{"compound": "trigonal Sn2Ge2S3Se5", "space_group": "P3m1, trigonal", "system": "neutral S-on-Sn antisite (next to 3 S and 3 Se), 36-atom cell", "method": "ωB97X", "computed widest gap near the Fermi level [eV]": 4.763, "computed gap between filled and empty levels [eV]": 4.763}
{"compound": "tetragonal BaNiGa3(1 0 0) slab", "space_group": "I4mm, tetragonal", "system": "8.8 Å film", "method": "DFT-r2SCAN", "surface energy [J/m²]": 0.81}
{"compound": "orthorhombic GaInSe3", "space_group": "Cmc21, orthorhombic", "method": "SevenNet-0+D3(BJ) (machine-learned potential)", "volume [Å³ per atom]": 25.4}
{"compound": "tetragonal Fe8N(1 0 1) slab", "space_group": "I4/mmm, tetragonal", "system": "12.4 Å film", "method": "DFT-PBEsol", "mean distance to the nearest neighbour [Å]": 1.996, "distance between the film's outermost nuclei [Å]": 10.82, "shortest distance between two atoms [Å]": 1.801}
{"compound": "monoclinic Hf3WAl8", "space_group": "Cm, monoclinic", "method": "SOGGA", "density of states within about 0.4 eV of the Fermi level [states/eV per atom]": 0.483}
{"compound": "tetragonal K3OBr", "space_group": "P4/mbm, tetragonal", "method": "DFT-PBEsol", "computed band gap [eV]": 0.96}
{"compound": "BaMgCu2", "space_group": "R-3m", "system": "(11-20) surface, 6.8 Å film", "method": "DFT-PBEsol", "work function [eV]": 3.02}
{"compound": "tetragonal Zn6S2Se3Te", "space_group": "P-4m2, tetragonal", "system": "neutral S vacancy, 24-atom cell, from the pure elements", "method": "MS-B86bl", "remark": "doubtful: it includes the strain energy of another functional's geometry", "defect formation energy [eV]": 3.16}
{"compound": "TiPd2In", "space_group": "Fm-3m", "system": "(110) surface, 6.7 Å film", "method": "r2SCAN+rVV10+SOC", "computed band gap [eV]": 0.00}
{"compound": "CaCoF4", "space_group": "I41/a", "system": "(001) surface, 5.5 Å film", "method": "r2SCAN+rVV10", "electron affinity [eV]": 3.43}
{"compound": "ScZr2Zn6", "system": "slab cut parallel to the (10-10) plane, about 13 Å thick ({11-20} on the underlying hexagonal axes)", "method": "DFT (LDA)", "density of states within about 0.2 eV of the Fermi level [states/eV per atom]": 0.996}
{"compound": "CdHgS2", "space_group": "P-4m2", "system": "(100) surface, 10.4 Å film", "method": "DFT (LDA)", "electron affinity [eV]": 4.94}
{"compound": "monoclinic Rb2CdZn2O4", "space_group": "C2/m, monoclinic", "system": "neutral O interstitial, 36-atom cell, from the pure elements", "method": "DFT-r2SCAN", "defect formation energy [eV]": 0.64}
{"compound": "monoclinic Sn2SiS4", "space_group": "Cm, monoclinic", "method": "DFT-HSE06", "density [g/cm³]": 3.029, "mean distance to the nearest neighbour [Å]": 2.249, "lattice constant a [Å]": 10.27, "lattice constant b [Å]": 7.911, "lattice constant c [Å]": 5.900, "β of the conventional cell [°]": 115.7, "experiment": "Sn2SiS4 (monoclinic, P21/c): density = 3.869 g/cm³ (X-ray density)"}
{"compound": "rock-salt cadmium selenide", "system": "Cd-site Au, 1 in 16", "method": "DFT-PBEsol", "density of states within about 0.4 eV of the Fermi level [states/eV per atom]": 0.140}
{"compound": "Th2S2SeH2", "system": "Se-site Bi in a sheet, 1 in 4", "method": "r2SCAN+D4", "substitution energy [eV]": 4.07}
{"compound": "orthorhombic AgPbI3", "space_group": "Cmc21, orthorhombic", "method": "HSE12s", "computed smallest direct gap [eV]": 3.135}
{"compound": "hexagonal Co4PtNi", "space_group": "P6/mmm, hexagonal", "method": "DFT-r2SCAN", "lattice constant a [Å]": 4.045, "lattice constant c [Å]": 4.983, "density [g/cm³]": 11.51, "mean distance to the nearest neighbour [Å]": 2.387, "shortest distance between two atoms [Å]": 2.335}
{"compound": "Ag8In3", "space_group": "C2/m", "method": "DFT-PBEsol", "energy of formation [eV per atom]": -0.06}
{"compound": "tetragonal Ta3Mo2", "space_group": "I4/mmm, tetragonal", "system": "Mo-site Mn, 1 in 10", "method": "r2SCAN+rVV10", "substitution energy [eV]": 0.33}
{"compound": "Sr4O3F2", "space_group": "C2/m", "system": "(110) surface, 10.2 Å film", "method": "EV93", "electron affinity [eV]": 1.80}
{"compound": "triclinic Sr3Zn3Ga", "space_group": "P-1, triclinic", "system": "Zn-site Hg (next to 2 Zn), 1 in 12", "method": "DFT-PBEsol", "density of states within about 0.4 eV of the Fermi level [states/eV per atom]": 0.686}
{"compound": "monoclinic VGe2O6", "space_group": "C2/c, monoclinic", "method": "PBEsol+DMFT", "largest lasting moment of a d shell in the paramagnet [μB]": 0.975, "largest instantaneous moment of a d shell [μB]": 1.520}
{"compound": "LaH2Cl", "system": "neutral Cl vacancy in a sheet, 72-atom cell", "method": "r2SCAN+D3(BJ)", "remark": "doubtful", "ionization potential [eV]": 4.46}